Simulation summary

## gas-phase dissociation ZrMeF3⁻ → ZrF3 + CH3⁻
ωB97M-V//ωB97X-D3(BJ) results
remark: not checked against measurements
ΔE of dissociation at 0 K: 3.46 eV

## the gas-phase dissociation CH2ClBr⁺ → CH2Br⁺ + Cl
ωB97M-V//ωB97X-D3(BJ) results
remark: not checked against measurements
ΔE of dissociation at 0 K: 1.52 eV

## loss of Cl⁺ from gas-phase SbCl2⁺ leaving neutral SbCl
ωB97M-V//ωB97X-D3(BJ) results
remark: not checked against measurements
ΔE of dissociation at 0 K: 7.88 eV

## gas-phase dissociation NI2⁻ (in loosely held pieces) → NI⁻ (as loosely held pieces) + I
ωB97M-V//ωB97X-D3(BJ) results
remark: not checked against measurements
ΔE of dissociation at 0 K: 2.09 eV

## the gas-phase dissociation MoO2Cl(NEt2)⁺ → MoO2Cl + NEt2⁺ (rearranged)
ωB97M-V//ωB97X-D3(BJ) results
remark: not checked against measurements; the ion is at best metastable
ΔE of dissociation at 0 K: -0.16 eV

## breakup of the free negative ion SiHFBr2⁻ into SiHFBr and Br⁻ fragments
ωB97M-V//ωB97X-D3(BJ) results
remark: not checked against measurements
ΔE of dissociation at 0 K: 1.47 eV

## loss of O⁺ from gas-phase SiOCl⁺ leaving neutral SiCl
ωB97M-V//ωB97X-D3(BJ) results
remark: not checked against measurements
ΔE of dissociation at 0 K: 10.06 eV

## gas-phase dissociation Hf(NMe2)2(OH)2⁺ → Hf(NMe2)2(OH) + OH⁺
ωB97M-V//ωB97X-D3(BJ) results
remark: not checked against measurements
ΔE of dissociation at 0 K: 11.60 eV

## gas-phase dissociation Sb(iPr)Cl2⁻ → Sb(iPr)Cl⁻ + Cl
ωB97M-V//ωB97X-D3(BJ) results
remark: not checked against measurements
ΔE of dissociation at 0 K: 3.58 eV

## loss of Cl⁺ from gas-phase SiFClI⁺ leaving neutral SiFI
ωB97M-V//ωB97X-D3(BJ) results
remark: not checked against measurements
ΔE of dissociation at 0 K: 7.96 eV

## gas-phase dissociation TiCl3(StBu)⁺ → TiCl2(StBu) + Cl⁺
ωB97M-V//ωB97X-D3(BJ) results
remark: not checked against measurements; the ion is at best metastable
ΔE of dissociation at 0 K: 7.74 eV

## loss of O⁺ from gas-phase TaO(OH)3⁺ leaving neutral Ta(OH)3
ωB97M-V//ωB97X-D3(BJ) results
remark: not checked against measurements
ΔE of dissociation at 0 K: 11.65 eV

## gas-phase dissociation SeH(NMe2)⁺ → Se(NMe2) + H⁺
ωB97M-V//ωB97X-D3(BJ) results
remark: not checked against measurements
ΔE of dissociation at 0 K: 8.46 eV

## gas-phase dissociation AlCl2(SMe)⁺ → AlCl(SMe)⁺ + Cl
ωB97M-V//ωB97X-D3(BJ) results
remark: not checked against measurements
ΔE of dissociation at 0 K: 2.89 eV

## dissociation of gas-phase COS⁺ into CS⁺ and O
ωB97M-V//ωB97X-D3(BJ) results
remark: not checked against measurements
ΔE of dissociation at 0 K: 7.37 eV

## fragmentation [SiF]⁺ → [Si]⁺ + F (gas phase)
ωB97M-V//ωB97X-D3(BJ) results
remark: not checked against measurements
ΔE of dissociation at 0 K: 6.87 eV

## the gas-phase dissociation Re(O)Me⁺ → ReMe⁺ + O
ωB97M-V//ωB97X-D3(BJ) results
remark: not checked against measurements; includes a large, rough spin-orbit shift; a ground state's spin is unsure
ΔE of dissociation at 0 K: 5.18 eV

## gas-phase dissociation ZnMeF⁻ → ZnMe + F⁻
ωB97M-V//ωB97X-D3(BJ) results
remark: not checked against measurements; the ion is at best metastable; a dipole-bound anion wouldn't show in this basis
ΔE of dissociation at 0 K: 2.13 eV

## the gas-phase dissociation WHF4⁻ → WHF3 + F⁻
ωB97M-V//ωB97X-D3(BJ) results
remark: not checked against measurements
ΔE of dissociation at 0 K: 3.92 eV

## gas-phase dissociation Ta(NtBu)F3⁺ → Ta(NtBu)F2⁺ + F
ωB97M-V//ωB97X-D3(BJ) results
remark: not checked against measurements
ΔE of dissociation at 0 K: 5.22 eV

## gas-phase reaction Zn(SH)2⁻ → Zn(SH) + SH⁻
ωB97M-V//ωB97X-D3(BJ) results
remark: not checked against measurements
ΔE of dissociation at 0 K: 1.98 eV

## loss of Cl⁺ from gas-phase WCl3(NH2)⁺ leaving neutral WCl2(NH2)
ωB97M-V//ωB97X-D3(BJ) results
remark: not checked against measurements
ΔE of dissociation at 0 K: 9.28 eV

## gas-phase dissociation SnH3Et⁻ → SnH2Et⁻ + H
ωB97M-V//ωB97X-D3(BJ) results
remark: not checked against measurements; the ion is at best metastable
ΔE of dissociation at 0 K: 0.87 eV

## breakup of the free negative ion SiH2ClI⁻ into SiH2I and Cl⁻ fragments
ωB97M-V//ωB97X-D3(BJ) results
remark: not checked against measurements
ΔE of dissociation at 0 K: 1.81 eV